Calculations on gaseous Zr(GeH3)(NMe2)3 (name: tris(dimethylamido)(germyl)zirconium) with binary-encounter-Bethe (BEB) theory on Hartree-Fock orbitals with an ωB97M-V threshold (remark: not checked against measurements) yield a total electron-impact ionization cross section at 10 eV of 0.790 Å², a total electron-impact ionization cross section at 12 eV of 2.34 Å², a total electron-impact ionization cross section at 15 eV of 5.59 Å², a total electron-impact ionization cross section at 20 eV of 12.3 Å², a total electron-impact ionization cross section at 30 eV of 22.3 Å² and a total electron-impact ionization cross section at 50 eV of 30.3 Å².

With binary-encounter-Bethe (BEB) theory on G0W0 levels//ωB97X-D3(BJ), we obtain for gaseous InO2 (name: indium dioxide) (remark: not checked against measurements) a total electron-impact ionization cross section at 10 eV of 0.00592 Å², a total electron-impact ionization cross section at 12 eV of 0.397 Å², a total electron-impact ionization cross section at 15 eV of 1.25 Å², a total electron-impact ionization cross section at 20 eV of 2.72 Å², a total electron-impact ionization cross section at 30 eV of 4.72 Å² and a total electron-impact ionization cross section at 50 eV of 6.87 Å².

Calculations on gaseous SeCl(NiPr2) (name: chloro(diisopropylamido)selenium) with binary-encounter-Bethe (BEB) theory on Hartree-Fock orbitals with an ωB97M-V threshold (remark: not checked against measurements) yield a total electron-impact ionization cross section at 10 eV of 0.380 Å², a total electron-impact ionization cross section at 12 eV of 1.10 Å², a total electron-impact ionization cross section at 15 eV of 3.17 Å², a total electron-impact ionization cross section at 20 eV of 8.55 Å², a total electron-impact ionization cross section at 30 eV of 16.5 Å² and a total electron-impact ionization cross section at 50 eV of 23.1 Å².

With binary-encounter-Bethe (BEB) theory on G0W0 levels//ωB97X-D3(BJ), we obtain for gaseous TaF4(NiPr2) (name: (diisopropylamido)tetrafluorotantalum) (remark: not checked against measurements) a total electron-impact ionization cross section at 10 eV of 0.0183 Å², a total electron-impact ionization cross section at 12 eV of 0.233 Å², a total electron-impact ionization cross section at 15 eV of 1.55 Å², a total electron-impact ionization cross section at 20 eV of 6.91 Å², a total electron-impact ionization cross section at 30 eV of 15.7 Å² and a total electron-impact ionization cross section at 50 eV of 23.9 Å².

With binary-encounter-Bethe (BEB) theory on G0W0 levels//ωB97X-D3(BJ), we obtain for gaseous InH2Me (name: dihydrido(methyl)indium) (remark: not checked against measurements) a total electron-impact ionization cross section at 10 eV of 0.00995 Å², a total electron-impact ionization cross section at 12 eV of 0.550 Å², a total electron-impact ionization cross section at 15 eV of 1.59 Å², a total electron-impact ionization cross section at 20 eV of 3.60 Å², a total electron-impact ionization cross section at 30 eV of 6.21 Å² and a total electron-impact ionization cross section at 50 eV of 8.28 Å².

With binary-encounter-Bethe (BEB) theory on G0W0 levels//ωB97X-D3(BJ), we obtain for gaseous VH(OEt)3 (name: triethoxohydridovanadium) (remark: not checked against measurements) a total electron-impact ionization cross section at 10 eV of 0.0827 Å², a total electron-impact ionization cross section at 12 eV of 0.850 Å², a total electron-impact ionization cross section at 15 eV of 3.29 Å², a total electron-impact ionization cross section at 20 eV of 9.09 Å², a total electron-impact ionization cross section at 30 eV of 17.8 Å² and a total electron-impact ionization cross section at 50 eV of 25.3 Å².

With binary-encounter-Bethe (BEB) theory on G0W0 levels//ωB97X-D3(BJ), we obtain for gaseous SiEtF (name: ethylfluorosilicon) (remark: not checked against measurements) a total electron-impact ionization cross section at 10 eV of 0.200 Å², a total electron-impact ionization cross section at 12 eV of 0.599 Å², a total electron-impact ionization cross section at 15 eV of 1.51 Å², a total electron-impact ionization cross section at 20 eV of 3.71 Å², a total electron-impact ionization cross section at 30 eV of 7.00 Å² and a total electron-impact ionization cross section at 50 eV of 9.66 Å².

With binary-encounter-Bethe (BEB) theory on G0W0 levels//ωB97X-D3(BJ), we obtain for gaseous BMe2(CH2Ph) (name: (benzyl)dimethylborane) (remark: not checked against measurements) a total electron-impact ionization cross section at 10 eV of 0.422 Å², a total electron-impact ionization cross section at 12 eV of 1.33 Å², a total electron-impact ionization cross section at 15 eV of 3.99 Å², a total electron-impact ionization cross section at 20 eV of 9.80 Å², a total electron-impact ionization cross section at 30 eV of 18.1 Å² and a total electron-impact ionization cross section at 50 eV of 24.5 Å².